Calculated properties

1. C6H3N5 [P21/c]: r2SCAN+rVV10 shifted to the HSE06 gap onset of direct absorption at 1 per μm 3.89 eV, calculated onset above band gap 0.06 eV, onset of direct absorption at 10 per μm 3.92 eV, direct absorption at 589 nm 0.00 per μm, efficiency of an ideal solar cell 0.5 μm thick by direct absorption 0.1 %
2. La2CdB10O19 [C2]: r2SCAN shifted to the HSE06 gap onset of direct absorption at 1 per μm 6.72 eV, calculated onset above band gap 0.06 eV, onset of direct absorption at 10 per μm 6.90 eV, direct absorption at 589 nm 0.00 per μm, efficiency of an ideal solar cell 0.5 μm thick by direct absorption 0.0 %
3. C10H16N2O7 [P1]: r2SCAN+rVV10 shifted to the HSE06 gap onset of direct absorption at 1 per μm 4.14 eV, calculated onset above band gap 0.00 eV, onset of direct absorption at 10 per μm 4.52 eV, direct absorption at 589 nm 0.00 per μm, efficiency of an ideal solar cell 0.5 μm thick by direct absorption 0.0 %
4. Na3Li3HgCl8 (sodium lithium mercury chloride) [R-3m]: r2SCAN shifted to the HSE06 gap onset of direct absorption at 1 per μm 4.62 eV, calculated onset above band gap 0.72 eV, onset of direct absorption at 10 per μm 5.17 eV, direct absorption at 589 nm 0.00 per μm, efficiency of an ideal solar cell 0.5 μm thick by direct absorption 0.0 %
5. KYTi2O6 (potassium yttrium titanium oxide) [C2/c]: r2SCAN shifted to the HSE06 gap onset of direct absorption at 1 per μm 5.88 eV, calculated onset above band gap 0.16 eV, onset of direct absorption at 10 per μm 5.97 eV, direct absorption at 589 nm 0.00 per μm, efficiency of an ideal solar cell 0.5 μm thick by direct absorption 0.0 %
6. TmAcW2N6 [C2/c]: r2SCAN shifted to the HSE06 gap (remark: 4f levels left out) onset of direct absorption at 1 per μm 3.46 eV, calculated onset above band gap 0.20 eV, onset of direct absorption at 10 per μm 3.68 eV, direct absorption at 589 nm 0.00 per μm, efficiency of an ideal solar cell 0.5 μm thick by direct absorption 1.3 %
7. C13H9F2NO [P-1]: r2SCAN+rVV10 shifted to the HSE06 gap onset of direct absorption at 1 per μm 4.17 eV, calculated onset above band gap 0.08 eV, onset of direct absorption at 10 per μm 4.20 eV, direct absorption at 589 nm 0.00 per μm, efficiency of an ideal solar cell 0.5 μm thick by direct absorption 0.0 %
8. Fr5NpO6 [C2/m]: r2SCAN+rVV10 shifted to the HSE06 gap onset of direct absorption at 1 per μm 4.21 eV, calculated onset above band gap 1.02 eV, onset of direct absorption at 10 per μm 4.46 eV, direct absorption at 589 nm 0.00 per μm, efficiency of an ideal solar cell 0.5 μm thick by direct absorption 0.3 %
9. C18H16ClN3O2 [P-1]: r2SCAN+rVV10 shifted to the HSE06 gap onset of direct absorption at 1 per μm 3.93 eV, calculated onset above band gap 0.06 eV, onset of direct absorption at 10 per μm 4.15 eV, direct absorption at 589 nm 0.00 per μm, efficiency of an ideal solar cell 0.5 μm thick by direct absorption 0.1 %
10. Mg6MnFeO8 [P4/mmm]: r2SCAN+U shifted to the HSE06 gap onset of direct absorption at 1 per μm 4.15 eV, calculated onset above band gap 1.29 eV, onset of direct absorption at 10 per μm 4.94 eV, direct absorption at 589 nm 0.00 per μm, efficiency of an ideal solar cell 0.5 μm thick by direct absorption 0.1 %
11. C16H18N2O [P-1]: r2SCAN+rVV10 shifted to the HSE06 gap onset of direct absorption at 1 per μm 3.76 eV, calculated onset above band gap 0.00 eV, onset of direct absorption at 10 per μm 4.52 eV, direct absorption at 589 nm 0.00 per μm, efficiency of an ideal solar cell 0.5 μm thick by direct absorption 0.3 %
12. Ga2SnCl8 (gallium tin chloride) [C2/m]: r2SCAN+rVV10 shifted to the HSE06 gap onset of direct absorption at 1 per μm 4.52 eV, calculated onset above band gap 0.13 eV, onset of direct absorption at 10 per μm 4.60 eV, direct absorption at 589 nm 0.00 per μm, efficiency of an ideal solar cell 0.5 μm thick by direct absorption 0.0 %
13. CaPbZn2F8 (calcium lead zinc fluoride) [I-4]: r2SCAN shifted to the HSE06 gap + SOC onset of direct absorption at 1 per μm 6.22 eV, calculated onset above band gap 0.01 eV, onset of direct absorption at 10 per μm 6.24 eV, direct absorption at 589 nm 0.00 per μm, efficiency of an ideal solar cell 0.5 μm thick by direct absorption 0.0 %
14. RbEr(SeO3)Cl2 [P21/c]: r2SCAN shifted to the HSE06 gap (remark: 4f levels left out) onset of direct absorption at 1 per μm 6.02 eV, calculated onset above band gap 0.06 eV, onset of direct absorption at 10 per μm 6.44 eV, direct absorption at 589 nm 0.00 per μm, efficiency of an ideal solar cell 0.5 μm thick by direct absorption 0.0 %
15. Y(OH)Se [P2_1/m]: r2SCAN shifted to the HSE06 gap onset of direct absorption at 1 per μm 3.88 eV, calculated onset above band gap 0.81 eV, onset of direct absorption at 10 per μm 4.19 eV, direct absorption at 589 nm 0.00 per μm, efficiency of an ideal solar cell 0.5 μm thick by direct absorption 0.1 %
16. CaAlTaO5 [C2/c]: r2SCAN shifted to the HSE06 gap onset of direct absorption at 1 per μm 5.87 eV, calculated onset above band gap 0.29 eV, onset of direct absorption at 10 per μm 6.17 eV, direct absorption at 589 nm 0.00 per μm, efficiency of an ideal solar cell 0.5 μm thick by direct absorption 0.0 %
17. α-Y2NCl3: r2SCAN shifted to the HSE06 gap onset of direct absorption at 1 per μm 4.98 eV, calculated onset above band gap 0.13 eV, onset of direct absorption at 10 per μm 5.18 eV, direct absorption at 589 nm 0.00 per μm, efficiency of an ideal solar cell 0.5 μm thick by direct absorption 0.0 %
18. C11H10BrF3N2O3S [P-1]: r2SCAN+rVV10 shifted to the HSE06 gap onset of direct absorption at 1 per μm 5.11 eV, calculated onset above band gap 0.07 eV, onset of direct absorption at 10 per μm 5.55 eV, direct absorption at 589 nm 0.00 per μm, efficiency of an ideal solar cell 0.5 μm thick by direct absorption 0.0 %
19. C13H18BrNO2 [P-1]: r2SCAN+rVV10 shifted to the HSE06 gap onset of direct absorption at 1 per μm 3.96 eV, calculated onset above band gap 0.13 eV, onset of direct absorption at 10 per μm 4.06 eV, direct absorption at 589 nm 0.00 per μm, efficiency of an ideal solar cell 0.5 μm thick by direct absorption 0.0 %
20. PmCmV2O8 [I-4m2]: r2SCAN shifted to the HSE06 gap (remark: 4f levels left out) onset of direct absorption at 1 per μm 4.47 eV, calculated onset above band gap 0.34 eV, onset of direct absorption at 10 per μm 5.04 eV, direct absorption at 589 nm 0.00 per μm, efficiency of an ideal solar cell 0.5 μm thick by direct absorption 0.0 %
21. C7H8N2O [P2_1]: r2SCAN+rVV10 shifted to the HSE06 gap onset of direct absorption at 1 per μm 4.83 eV, calculated onset above band gap 0.21 eV, onset of direct absorption at 10 per μm 4.87 eV, direct absorption at 589 nm 0.00 per μm, efficiency of an ideal solar cell 0.5 μm thick by direct absorption 0.0 %
22. LiSc(CN2)2 [Pbcn]: r2SCAN shifted to the HSE06 gap onset of direct absorption at 1 per μm 4.28 eV, calculated onset above band gap 0.11 eV, onset of direct absorption at 10 per μm 4.60 eV, direct absorption at 589 nm 0.00 per μm, efficiency of an ideal solar cell 0.5 μm thick by direct absorption 0.0 %
23. C4H10CoKN2O7 [P2/c]: r2SCAN+U+rVV10 shifted to the HSE06 gap onset of direct absorption at 1 per μm 5.23 eV, calculated onset above band gap 0.01 eV, onset of direct absorption at 10 per μm 5.39 eV, direct absorption at 589 nm 0.00 per μm, efficiency of an ideal solar cell 0.5 μm thick by direct absorption 0.0 %
24. Cs4KTl3Br8 [R-3m]: r2SCAN+rVV10 shifted to the HSE06 gap onset of direct absorption at 1 per μm 4.53 eV, calculated onset above band gap 0.30 eV, onset of direct absorption at 10 per μm 5.16 eV, direct absorption at 589 nm 0.00 per μm, efficiency of an ideal solar cell 0.5 μm thick by direct absorption 0.0 %